Computed values

Q: What does r2SCAN give for tetragonal ordered CdGe$_{0.5}$Si$_{0.5}$P$_{2}$ [I$\bar{4}$] (remark: signs depend on the cell's orientation)?
A: The e14 coefficient is 0.16 C/m², the e15 coefficient is 0.03 C/m², the e31 coefficient is -0.01 C/m² and the e36 coefficient is -0.03 C/m².